{"formula": "SrGa₂GeSiO₈", "sg": "P1̄, #2", "xc": "DFT (r2SCAN)", "bulk modulus [GPa]": 77}
{"formula": "Be₃SiB₂", "sg": "I4̄2d, #122", "xc": "DFT (r2SCAN)", "bulk modulus [GPa]": 163}
{"formula": "Cu2NiV2O8", "sg": "C2/m", "xc": "r²SCAN+U", "bulk modulus [GPa]": 106}
{"formula": "Re₃HSe₄", "sg": "C2/m, #12", "xc": "r²SCAN+rVV10", "bulk modulus [GPa]": 52}
{"formula": "V₄SiO₁₀", "sg": "P4₂/m, #84", "xc": "r²SCAN+U", "bulk modulus [GPa]": 271}
{"formula": "YScPa₂O₈ (yttrium scandium protactinium oxide)", "sg": "P4̄2m, #111", "xc": "DFT (r2SCAN)", "bulk modulus [GPa]": 186}
{"formula": "K₂CaTe₂ (potassium calcium telluride)", "sg": "Ibam, #72", "xc": "r²SCAN+rVV10", "bulk modulus [GPa]": 16}
{"formula": "Co₇Pd intermetallic", "sg": "Fm3̄m, #225", "xc": "DFT (r2SCAN)", "bulk modulus [GPa]": 202}
{"formula": "Nb4V3Mn11", "sg": "P4/mmm", "xc": "DFT (r2SCAN)", "bulk modulus [GPa]": 110}
{"formula": "TaNi₂Te₂ (tantalum nickel telluride)", "sg": "Pnma, #62", "xc": "r²SCAN+rVV10", "bulk modulus [GPa]": 54}
{"formula": "BiNbO₄ (bismuth niobium oxide)", "sg": "P2₁3, #198", "xc": "DFT (r2SCAN)", "bulk modulus [GPa]": 34}
{"formula": "Fe₅SiB₂", "sg": "I4/mcm, #140", "xc": "DFT (r2SCAN)", "bulk modulus [GPa]": 204}
{"formula": "HfNi₃B₂ (hafnium nickel boride)", "sg": "P6/mmm, #191", "xc": "DFT (r2SCAN)", "bulk modulus [GPa]": 245}
{"formula": "Co2Be", "sg": "I4/mmm", "xc": "DFT (r2SCAN)", "bulk modulus [GPa]": 192}
{"formula": "CaCu₂O₂ (calcium copper oxide)", "sg": "I4₁/amd, #141", "xc": "r²SCAN+U+rVV10", "bulk modulus [GPa]": 98}
{"formula": "FePd2Au", "sg": "I4/mmm", "xc": "DFT (r2SCAN)", "bulk modulus [GPa]": 178}
{"formula": "Rh2O3(II)-type Fe₂O₃", "sg": "Pbcn, #60", "xc": "DFT (r2SCAN)", "bulk modulus [GPa]": 207, "lab value": "Fe2O3 (hematite, R-3c): bulk modulus 199 GPa (isothermal, pressure derivative assumed 4, powder XRD)"}
{"formula": "BaNiS₂ (barium nickel sulfide)", "sg": "Cmcm, #63", "xc": "r²SCAN+rVV10", "bulk modulus [GPa]": 52}
{"formula": "Mg3ZnS4", "sg": "P-43m", "xc": "DFT (r2SCAN)", "bulk modulus [GPa]": 64}
{"formula": "Bi", "sg": "I4/mcm, #140", "xc": "DFT (PBEsol)", "bulk modulus [GPa]": 53, "lab value": "Bi (R-3m): bulk modulus 32 GPa (298 K)"}
{"formula": "Al₂W₃N₆ (aluminum tungsten nitride)", "sg": "Cm, #8", "xc": "DFT (r2SCAN)", "bulk modulus [GPa]": 302}
{"formula": "rutile MnF2", "sg": "P42/mnm", "xc": "r²SCAN+U", "bulk modulus [GPa]": 94, "lab value": "bulk modulus 88.47 GPa (rutile, 300 K, isothermal, Hill average of single-crystal constants, pulse ultrasonic)"}
{"formula": "KMo₃O₈ (potassium molybdenum oxide)", "sg": "C2/c, #15", "xc": "r²SCAN+U", "bulk modulus [GPa]": 34}
{"formula": "CrV₂O₆ (chromium vanadium oxide)", "sg": "Pc, #7", "xc": "r²SCAN+U", "bulk modulus [GPa]": 173}
{"formula": "Mn₄GaAl₅ intermetallic", "sg": "C2/m, #12", "xc": "DFT (r2SCAN)", "bulk modulus [GPa]": 92}
{"formula": "TiMnSi₂ (titanium manganese silicide)", "sg": "Pbam, #55", "xc": "DFT (r2SCAN)", "bulk modulus [GPa]": 156}
{"formula": "SrLa₂SnTe₂ (strontium lanthanum tin telluride)", "sg": "P3̄m1, #164", "xc": "DFT (r2SCAN)", "bulk modulus [GPa]": 44}
{"formula": "Ca₂SnI₃ (calcium tin iodide)", "sg": "P3m1, #156", "xc": "r²SCAN+rVV10", "bulk modulus [GPa]": 17}
{"formula": "Fe11O16", "sg": "Cm", "xc": "r²SCAN+U", "bulk modulus [GPa]": 155}
{"formula": "Pt2CuGa", "sg": "I4/mmm", "xc": "DFT (r2SCAN)", "bulk modulus [GPa]": 214}
{"formula": "Li3Nb3Mo4B20", "sg": "Imm2", "xc": "DFT (r2SCAN)", "bulk modulus [GPa]": 265}
{"formula": "Co₂MnO₅(OH)", "sg": "Cm, #8", "xc": "r²SCAN+rVV10", "bulk modulus [GPa]": 189}